Calculated properties

PBEsol, at 300 K with vibrations gives ScHfCo4 (F-43m) a volume at 300 K with vibrations by PBEsol of 12.94 Å³ per atom. r²SCAN+rVV10 predicts that Tl2MgSnTe4 (I-42m) (temperature: 300) has a lattice thermal conductivity along c at 300 K by the Boltzmann equation in r2SCAN of 0.55 W/(m K). r2SCAN meta-GGA gives ordered CdSe0.75S0.25 (P-43m) a bulk modulus of 54 GPa. r2SCAN meta-GGA gives Li4NbO4 (I4/m) a bulk modulus of 81 GPa.